Calculated properties

We ran r2SCAN on a Ga atom (bonded to 4 O; 3.94 Å from the defect) at an O vacancy holding two H (charge +2; as one H on metal and a hydroxyl; the missing O was bonded to 3 Ga; nearest metals Ga at 1.9 Å, Ga at 1.9 Å, Ga at 3.1 Å, Ga at 3.8 Å and Ga at 3.9 Å) in amorphous In-Ga oxide (In:Ga = 1:5) (remark: not checked against measurements; a learned potential made the glass; without the cell's charged background, about 0.2 eV higher per unit of positive charge; with the core hole its sign may differ) and found that its Ga 1s binding energy shift in the initial-state approximation, relative to the Ga mean in the pristine film is -0.28 eV and its Ga 1s BE shift (initial state only, same atom, defective minus pristine) is 0.02 eV.
When a Ga atom (bonded to 4 O; 3.36 Å from the defect) at interstitial H (charge -1; as a hydroxyl; nearest metals Ga at 2.4 Å, Ga at 2.6 Å, Ga at 3.0 Å, Ga at 3.4 Å and Ga at 3.4 Å) in amorphous Ga2O3 (a-Ga2O3) is calculated with r2SCAN (remark: not checked against measurements; a learned potential made the glass; metals trap two of the electrons; includes a lasting rearrangement of the glass; without the cell's charged background, about 0.2 eV higher per unit of positive charge; with the core hole its sign may differ), the Ga 1s binding energy shift in the initial-state approximation, relative to the Ga mean in the pristine film is -0.29 eV and the Ga 1s BE shift (initial state only, same atom, defective minus pristine) is -0.01 eV.
We ran r2SCAN on a Ga atom (bonded to 5 O; 2.56 Å from the defect) at an O vacancy with two H 2.1 and 4.1 Å away (charge +2; as one H on metal and a hydroxyl; the missing O was bonded to 1 In and 2 Ga; the metals nearest to the vacant site are Ga at 2.4 Å, In at 2.5 Å, Ga at 2.6 Å, In at 3.2 Å and In at 3.3 Å) in amorphous In-Ga-Zn-O (In:Ga:Zn = 3:2:1) (remark: not checked against measurements; a learned potential made the glass; without the cell's charged background, about 0.2 eV higher per unit of positive charge; with the core hole its sign may differ) and found that its Ga 1s binding energy shift in the initial-state approximation, relative to the Ga mean in the pristine film is 0.23 eV and its Ga 1s BE shift (initial state only, same atom, defective minus pristine) is 0.03 eV.